Simulation summary

1. CdHg$_2$Te$_4$Zn (P$\bar{4}$m2), +2% isotropic strain within the (110) plane: DFT (PBEsol) lowest optical-branch frequency at the BZ center (negative for an imaginary mode) 24.02 cm^-1
2. AsB$_2$N (P$\bar{4}$m2): DFT (PBEsol) lowest optical-branch frequency at the BZ center (negative for an imaginary mode) 305.2 cm^-1
3. RuAl2 (Fddd), +1% biaxial strain in the (100) plane, other dimensions held: r2SCAN meta-GGA lowest optical-branch frequency at the BZ center (negative for an imaginary mode) 129.4 cm^-1
4. Al$_3$IrMo$_3$Ru (P3m1): DFT (PBEsol) lowest optical-branch frequency at the BZ center (negative for an imaginary mode) 109.0 cm^-1, phonon resistivity ρ$_{ph}$ perpendicular to c at T = 300 K 38.42 uOhm cm, c-axis ρ$_e$-ph at 300 K 101.6 uOhm cm, λ 0.352, electronic mean free path at T = 300 K 5.101 nm
5. Ag$_2$Zn (I4/mmm), -1.2% isotropic strain within the (100) plane: optB88-vdW (remark: doubtful: the differences between the cells may be largely numerical noise or rounding) lowest optical-branch frequency at the BZ center (negative for an imaginary mode) 79.54 cm^-1
6. Ag$_2$Au$_2$SbSn (P4mm): DFT (PBEsol) lowest optical-branch frequency at the BZ center (negative for an imaginary mode) 38.55 cm^-1
7. Al$_3$As$_7$Ga$_2$In$_2$ (R3m): r2SCAN meta-GGA lowest optical-branch frequency at the BZ center (negative for an imaginary mode) 32.72 cm^-1, directionally averaged lattice thermal conductivity κ$_L$ at 300 K 19.62 W m-1 K-1, 300 K lattice thermal conductivity (LTC) transverse to the c axis 24.22 W m-1 K-1, κ$_l$,avg (300 K, no isotope scattering) 19.74 W m-1 K-1
8. Zr4CdGa (I422): MACE-MPA-0 (machine-learned potential) lowest optical-branch frequency at the BZ center (negative for an imaginary mode) 50.88 cm^-1